DFT results

Within r²SCAN, AsPd (P6_3/mmc, hexagonal) is found to have a nearest neighbours (Pd–As) of 2.60 Å. Within r²SCAN, Al10Fe2U (Cmcm, orthorhombic) is found to have a nearest neighbours (Fe–Al) of 2.50 Å, a nearest neighbours (Al–Al) of 2.56 Å and a nearest neighbours (U–Al) of 3.09 Å.